{"formula": "TiN(111), with a full layer of NH in the places of the next N", "case": "Ti atom (in F3Ti; bonded to 3 F, and to N of the surface) of the adsorbed product of the step N-H* + TiF4 → N-TiF3* + HF, coverage 1.08 per nm²", "xc": "r2SCAN+rVV10", "remark": "an idealized termination; the product may have lower forms", "Ti–F bond length [Å]": 1.80, "Ti–N(surf) bond length [Å]": 1.81, "perpendicular height above the outermost heavy atom of the adsorbate-free substrate [Å]": 1.9}